Calculated properties

compound; system; method; remark; result
α-cristobalite SiO2 (101) with silanol number α_OH = 4.9 nm⁻² (single silanols); "N atom (in C6H20HfN3O3Sn; bonded to 2 C, Sn and Hf) of the adsorbed product of the step Hf-O-H* + Sn(NMe2)4 → Hf-O-Sn(NMe2)3* + HNMe2 (earlier: HfCl4 binds at O-H and loses Cl as HCl, then H2O replaces the grafted group's Cl with OH, releasing HCl (three times)), coverage = 0.61/nm2"; r²SCAN+rVV10; the product may have lower forms; "interatomic distance between bonded N and C atoms 1.47 Å; interatomic distance between bonded N and Sn atoms 2.11 Å; interatomic distance between bonded N and Hf atoms 2.51 Å; z coordinate relative to the highest non-hydrogen atom of the slab without adsorbate 3.1 Å"
β-Si3N4(10-10) with 4.5 NH2 and 4.5 NH per nm²; "N atom (in C6H18HfN3; bonded to 2 C and Hf; one of 3 alike) of the adsorbed product of the step N-H* + Hf(NMe2)4 → N-Hf(NMe2)3* + HNMe2, coverage 0.76 per nm²"; r²SCAN+rVV10; the product may have lower forms; "interatomic distance between bonded N and C atoms 1.45 Å; interatomic distance between bonded N and Hf atoms 2.08 Å; z coordinate relative to the highest non-hydrogen atom of the slab without adsorbate 1.1 Å"
clean (100) surface of silicon with p(2×2) ordering of buckled dimers; N atom (bonded to 2 C and Si, and to Si of the surface) of intact adsorbed SiH3(NEt2), coverage = 0.85/nm2; r²SCAN+rVV10; at best metastable, as a reacted form is lower; "interatomic distance between bonded N and C atoms 1.51 Å; interatomic distance between bonded N and Si atoms 1.88 Å; distance from adsorbate N to the bonded surface Si atom 1.96 Å; z coordinate relative to the highest non-hydrogen atom of the slab without adsorbate 1.6 Å"
bare Ru(0001); "N atom (in C4H12N2Ti; bonded to 2 C and Ti) of the adsorbed product of the step Ti(NMe2)3* → Ti(NMe2)2* + NMe2* (earlier: Ti(NMe2)4 dissociates at its bond to NMe2), coverage 0.99 per nm²"; r²SCAN+rVV10; the product may have lower forms; "interatomic distance between bonded N and C atoms 1.44 Å; interatomic distance between bonded N and Ti atoms 1.94 Å; z coordinate relative to the highest non-hydrogen atom of the slab without adsorbate 3.8 Å"
surface-hydroxylated (0001) α-Al2O3 (areal density of bridging OH = 15.3 nm⁻²); "N atom (in C3H8HfN; bonded to 2 C and Hf) of the adsorbed product of the step O-H* + (O)2Hf(NEtMe)2* → (O)3Hf(NEtMe)* + HNEtMe (earlier: Hf(NEtMe)4 binds at O-H and loses NEtMe as HNEtMe, then the grafted group loses NEtMe as HNEtMe to another O-H), coverage = 0.73/nm2"; r²SCAN+rVV10; the product may have lower forms; "interatomic distance between bonded N and C atoms 1.45 Å; interatomic distance between bonded N and Hf atoms 2.06 Å; z coordinate relative to the highest non-hydrogen atom of the slab without adsorbate 2.9 Å"
amorphous HfO2 with 6.7 OH groups/nm²; N atom (bonded to 2 C and Si, and to Hf of the surface) of intact adsorbed trimethyl(pyrrolidino)silane, coverage = 0.84/nm2; r²SCAN+rVV10; one small patch, and a learned potential made the glass; "interatomic distance between bonded N and C atoms 1.49 Å; interatomic distance between bonded N and Si atoms 1.81 Å; distance from adsorbate N to the bonded surface Hf atom 2.68 Å; z coordinate relative to the highest non-hydrogen atom of the slab without adsorbate -0.9 Å"